First-principles data

Sc3Pt2, (10-10) film, about 12 Å thick, with Ag for the outermost Pt by DFT (PBEsol) => near-Fermi-level density of states (DOS, window half-width ≈ 0.2 eV) 0.943 states/eV per atom
(010)-oriented Co5 Ir1 Sc6 surface [Cmmm], 6.6 Å film by vdW-DF-cx => near-Fermi-level density of states (DOS, window half-width ≈ 0.2 eV) 1.073 states/eV per atom, spin polarization ratio near the Fermi energy -29.94 %, maximum spin magnetic moment on a single atom 0.300 μB
LaIr2Al2 [P4/nmm], (100) surface, 8.5 Å film by optB88-vdW => near-Fermi-level density of states (DOS, window half-width ≈ 0.2 eV) 0.594 states/eV per atom
Co3 O6 Rb1 [C2/m] by WC => near-Fermi-level density of states (DOS, window half-width ≈ 0.2 eV) 0.694 states/eV per atom, spin polarization ratio near the Fermi energy -82.46 %, maximum spin magnetic moment on a single atom 0.496 μB